Simulation summary

| formula | symmetry | case | method | remark | result |
|---|---|---|---|---|---|
| Cr3Hf3As2P | P-6 | - | r²SCAN | - | N(E) within ~0.4 eV of EF 0.722 states/eV per atom; E_mix (ref. HfCrP and HfCrAs, both P-62m) 13.73 meV atom⁻¹ |
| GaV3N | Cmcm | neutral vacant vanadium site (Va_V) (site 2 of 2), supercell size: 30 atoms | r2SCAN+SOC | - | N(E) within ~0.4 eV of EF 0.681 states/eV per atom |
| Al2Mo3Ta3C4 | P-3m1 | - | HSE06 | - | N(E) within ~0.4 eV of EF 0.366 states/eV per atom |
| Al4In3AuBa2 | P-4m2 | Si-on-In substitution (Si_In) (4-fold site), 16.7% Si-doped | optB88-vdW | doubtful | N(E) within ~0.4 eV of EF 0.337 states/eV per atom |
| Ca2RhGeSn | C2/m | neutral Ca vacancy (6-fold site), 30-atom cell | GGA-PBEsol | - | N(E) within ~0.4 eV of EF 0.502 states/eV per atom |
| Cr3Ge | Pm-3n | Ni-on-Ge substitution (Ni_Ge), 1 out of 8 | HSE06 | - | N(E) within ~0.4 eV of EF 0.547 states/eV per atom |
| Al3Au4Sr2Ge | P-4m2 | neutral vacant Al site (Va_Al) (4-fold site), supercell size: 40 atoms | HSE06 | - | N(E) within ~0.4 eV of EF 0.341 states/eV per atom |
| Co4Se7S | R3 | - | GGA-PBEsol | - | N(E) within ~0.4 eV of EF 0.715 states/eV per atom; E_mix (ref. CoS2 and CoSe2, both Pa-3) 10.36 meV atom⁻¹ |
| InZr4C2Se | P-6m2 | - | HSE06 | - | N(E) within ~0.4 eV of EF 0.185 states/eV per atom |
| Co3Si | P6_3/mmc | - | optB88-vdW | - | N(E) within ~0.4 eV of EF 1.290 states/eV per atom |
| BaRh6Si4 | P-6m2 | Sn substituting for Si (9-fold site), 8.33% Sn | GGA-PBEsol | - | N(E) within ~0.4 eV of EF 0.384 states/eV per atom |
| Ni2PtCo3Mn2 | Cmmm | - | GGA-PBEsol | - | N(E) within ~0.4 eV of EF 1.406 states/eV per atom; spin polarisation near the Fermi level 25.07 %; modulus of rigidity (Hill average) 119.8 GPa; Hill-averaged Young's modulus 302.7 GPa; Γ-point frequency of the computational cell's topmost phonon branch 287.8 cm⁻¹; largest single-site spin moment (m_max) 2.554 Bohr magnetons |
| Sr3PtGa3Ge2 | P31m | neutral Ge vacancy, 27-atom cell | HSE06 | - | N(E) within ~0.4 eV of EF 0.301 states/eV per atom |
| Ca2Ir4ZnGe3 | P-4m2 | - | r2SCAN+SOC | - | N(E) within ~0.4 eV of EF 0.371 states/eV per atom |
| ZnTi2N MAX phase | - | - | r2SCAN+D3(BJ)-ATM | - | N(E) within ~0.4 eV of EF 0.495 states/eV per atom |
| MgMnHfSe4 | Imma | neutral Hf vacancy, 28-atom cell | GGA-PBEsol | - | N(E) within ~0.4 eV of EF 0.396 states/eV per atom; total spin magnetic moment of the cell 0.015 Bohr magnetons; largest single-site spin moment (m_max) 3.625 Bohr magnetons |